Calculated properties

At the r2SCAN meta-GGA level, Ir₃Fe₁₃ [P4/mmm, No. 123] shows an elastic shear modulus of 93 GPa and a modulus of elasticity in tension of 242 GPa.
According to r²SCAN+U, WVCa₂O₆ [P2₁/c, No. 14] has an elastic shear modulus of 87 GPa and a modulus of elasticity in tension of 221 GPa.